Computed values

1. KTlSe (Pnma): r²SCAN conduction-band density of states effective mass 1.87 m_0, electron effective mass in the lightest direction 0.49 m_0, electron effective mass in the heaviest direction 1.31 m_0, vertical energy gap from the conduction band edge to the next band up 0.71 eV, hole density-of-states effective mass 0.72 m_0, minimum eigenvalue of the hole effective-mass tensor 0.43 m_0
2. Tl2BaSe2 (R-3m): r2SCAN+rVV10 conduction-band density of states effective mass 1.76 m_0, electron effective mass in the lightest direction 0.39 m_0, electron effective mass in the heaviest direction 0.83 m_0, vertical energy gap from the conduction band edge to the next band up 0.80 eV, hole density-of-states effective mass 0.38 m_0, minimum eigenvalue of the hole effective-mass tensor 0.39 m_0
3. AuCrS2 (R-3m): r2SCAN+rVV10 conduction-band density of states effective mass 2.08 m_0, electron effective mass in the lightest direction 0.53 m_0, electron effective mass in the heaviest direction 0.72 m_0, vertical energy gap from the conduction band edge to the next band up 0.80 eV, hole density-of-states effective mass 1.10 m_0, minimum eigenvalue of the hole effective-mass tensor 0.49 m_0
4. BaSrCa2Te4 (P63/mmc): r2SCAN+rVV10 conduction-band density of states effective mass 1.14 m_0, electron effective mass in the lightest direction 0.40 m_0, electron effective mass in the heaviest direction 0.53 m_0, vertical energy gap from the conduction band edge to the next band up 0.25 eV, hole density-of-states effective mass 0.55 m_0, minimum eigenvalue of the hole effective-mass tensor 0.22 m_0
5. wurtz-stannite AgCd2GaSe4 (Pmn21): r2SCAN+rVV10 conduction-band density of states effective mass 0.10 m_0, electron effective mass in the lightest direction 0.10 m_0, electron effective mass in the heaviest direction 0.11 m_0, vertical energy gap from the conduction band edge to the next band up 1.43 eV, hole density-of-states effective mass 1.10 m_0, minimum eigenvalue of the hole effective-mass tensor 0.40 m_0
6. Li7BiO6 (R3m): r²SCAN conduction-band density of states effective mass 0.54 m_0, electron effective mass in the lightest direction 0.55 m_0, electron effective mass in the heaviest direction 0.55 m_0, vertical energy gap from the conduction band edge to the next band up 3.47 eV, hole density-of-states effective mass 2.34 m_0, minimum eigenvalue of the hole effective-mass tensor 1.53 m_0
7. AgHgGaSe3 (Cc): r2SCAN+rVV10 conduction-band density of states effective mass 0.06 m_0, electron effective mass in the lightest direction 0.06 m_0, electron effective mass in the heaviest direction 0.08 m_0, vertical energy gap from the conduction band edge to the next band up 1.26 eV, hole density-of-states effective mass 1.35 m_0, minimum eigenvalue of the hole effective-mass tensor 0.59 m_0
8. KMn2AsSe (I4mm): r²SCAN conduction-band density of states effective mass 2.24 m_0, electron effective mass in the lightest direction 1.38 m_0, electron effective mass in the heaviest direction 1.71 m_0, vertical energy gap from the conduction band edge to the next band up 0.25 eV, hole density-of-states effective mass 1.73 m_0, minimum eigenvalue of the hole effective-mass tensor 0.32 m_0
9. NaBaBi (P-62m): r2SCAN+rVV10 conduction-band density of states effective mass 0.12 m_0, electron effective mass in the lightest direction 0.12 m_0, electron effective mass in the heaviest direction 0.18 m_0, vertical energy gap from the conduction band edge to the next band up 0.20 eV, hole density-of-states effective mass 0.42 m_0, minimum eigenvalue of the hole effective-mass tensor 0.14 m_0
10. tetragonal BaCu2S2: r²SCAN conduction-band density of states effective mass 0.48 m_0, electron effective mass in the lightest direction 0.23 m_0, electron effective mass in the heaviest direction 2.89 m_0, vertical energy gap from the conduction band edge to the next band up 1.22 eV, hole density-of-states effective mass 3.92 m_0, minimum eigenvalue of the hole effective-mass tensor 1.19 m_0
11. LiCrTe2 (P-3m1): r2SCAN+rVV10 conduction-band density of states effective mass 4.09 m_0, electron effective mass in the lightest direction 0.75 m_0, electron effective mass in the heaviest direction 4.30 m_0, vertical energy gap from the conduction band edge to the next band up 0.59 eV, hole density-of-states effective mass 2.13 m_0, minimum eigenvalue of the hole effective-mass tensor 0.27 m_0
12. HgBr2 (R-3m): r2SCAN+D4 conduction-band density of states effective mass 0.28 m_0, closest approach in energy of the next band to the lowest conduction band in the vicinity of the CBM 3.53 eV, electron effective mass in the lightest direction 0.28 m_0, electron effective mass in the heaviest direction 0.30 m_0, vertical energy gap from the conduction band edge to the next band up 3.62 eV, hole density-of-states effective mass 10.13 m_0
13. SrThN2 (R-3m): r2SCAN+rVV10 conduction-band density of states effective mass 1.10 m_0, electron effective mass in the lightest direction 0.43 m_0, electron effective mass in the heaviest direction 0.46 m_0, vertical energy gap from the conduction band edge to the next band up 3.14 eV, hole density-of-states effective mass 2.61 m_0, minimum eigenvalue of the hole effective-mass tensor 0.80 m_0
14. Cu3AsS4 (Pmn21): r2SCAN+rVV10 conduction-band density of states effective mass 0.16 m_0, electron effective mass in the lightest direction 0.18 m_0, electron effective mass in the heaviest direction 0.26 m_0, vertical energy gap from the conduction band edge to the next band up 0.31 eV, hole density-of-states effective mass 1.15 m_0, minimum eigenvalue of the hole effective-mass tensor 0.62 m_0
15. triclinic NbS3: r2SCAN+rVV10 conduction-band density of states effective mass 1.21 m_0, electron effective mass in the lightest direction 0.31 m_0, electron effective mass in the heaviest direction 3.77 m_0, vertical energy gap from the conduction band edge to the next band up 0.21 eV, hole density-of-states effective mass 5.50 m_0, minimum eigenvalue of the hole effective-mass tensor 1.41 m_0
16. AcCrS3 (R-3c): r2SCAN+rVV10 conduction-band density of states effective mass 3.55 m_0, electron effective mass in the lightest direction 0.59 m_0, electron effective mass in the heaviest direction 0.86 m_0, vertical energy gap from the conduction band edge to the next band up 0.42 eV, hole density-of-states effective mass 0.35 m_0, minimum eigenvalue of the hole effective-mass tensor 0.35 m_0